Calculated properties

When the (11-20) surface plane of ordered K0.8Na0.2At (#166) (7.5-Å-thick slab) is calculated with DFT-PBEsol, the VBM depth below vacuum is 5.00 eV.
We ran HISS on AlAu4Ti4Tl3 (#215) and found that its me* is 0.67 m_e.
When FeIr4Ru (#47) is calculated with PBEsol+DMFT, the highest long-lived on-site d-electron moment in the paramagnetic (PM) phase is 1.112 μB, the instantaneous d-shell moment (maximum over sites) is 2.124 μB and the quasiparticle mass enhancement is 1.545.
We ran DFT-PBEsol on a neutral Al vacancy (next to 1 N) in Al5NP4 (I-4) (30-atom cell) (remark: doubtful) and found that its computed maximum gap around the Fermi energy is 0.419 eV.
When the Ba(Ca) defect in CaHfPd6 (#123) (substitution level 1/4) is calculated with optB88-vdW, the N(E) within ~0.4 eV of EF is 0.517 states/eV per atom.
When HfSeTa (#129) is calculated with rVV10, the volume per atom is 20.7 Å3/atom.
When the V(Ti) (q = 0) defect in CrHfN3Ti (#156) (vs. pure elements, 24 atoms/cell) is calculated with DFT (LDA) (remark: not the ground state; doubtful: it includes the strain energy of another functional's geometry), the energy of formation is 3.95 eV.
We ran PET-OMAD-S (machine-learned potential) on the (001) surface plane of BeP2 (#15) (11.2-Å-thick slab) and found that its surface energy per unit area is 1.47 J/m^2.
We ran DFT-PBEsol on PdScSn (#189) and found that its N(E) within ~0.4 eV of EF is 0.423 states/eV per atom.
When CoFeNi5Pd4 (#8) is calculated with DFT (r2SCAN), the average distance from Co to its 12 nearest neighbors is 2.554 Å and the average distance from Fe to its 12 nearest neighbors is 2.557 Å.
We ran MACE-MPA-0 (machine-learned potential) on AlCo6Fe3In2 (#71) and found that its Voigt–Reuss–Hill shear modulus is 76.02 GPa, its aggregate Young's modulus Y (VRH) is 200.4 GPa, its largest normal-mode wavenumber at the simulation cell's Brillouin-zone center is 347.1 1/cm, its mixing enthalpy with respect to Fm-3m Co2FeAl and Fm-3m Co2FeIn is 2.111 meV/atom, its ν_VRH is 0.318 and its polycrystalline longitudinal sound velocity is 5.817 km s⁻¹.
When the (100) surface plane of Nb4Ti (#12) (13.4-Å-thick slab) is calculated with DFT-PBEsol, the surface energy per unit area is 2.61 J/m^2.
We ran WC on the (010) surface of CrCo2 (Cmcm) (12.8 Å film) (remark: doubtful) and found that its net spin moment is 0.33 μ_B/atom.
When Ca3N3Ta (#63) is calculated with DFT (r2SCAN), the formation enthalpy is -1.25 eV/atom.
In experiments on InPt2U2 (P4/mbm), the band gap is 0 eV (U3Si2 type, a metal, no gap). We ran hybrid DFT (HSE06) on InPt2U2 (#127) (remark: not the ground state) and found that its computed energy band gap is 0.00 eV.
When Se substituting for Br in KSrBr3 (R-3) (16.7% Se) is calculated with PBEsol+SOC, the cell spin magnetic moment is 0.945 μB, the maximum spin magnetic moment on a single atom is 0.468 μB and the highest atom-resolved orbital moment mL in absolute value is 0.085 μB.